Calculated properties

Cs$_2$KMoF$_6$ (Fm-3m) was studied in r²SCAN+U, where its computed least direct gap equals 4.59 eV. Within HSE06 hybrid DFT, Cs2RbH3 (I4/mmm) is found to have a computed least direct gap of 3.36 eV and a computed band gap with spin-orbit coupling of 3.36 eV.